ordered SrMg0.5Zn0.5 (P4/mmm) by DFT-PBEsol → volume per atom 31 Å^3/atom
ordered Zn0.25Hg0.75Se (R3m) by DFT-PBEsol → volume per atom 27 Å^3/atom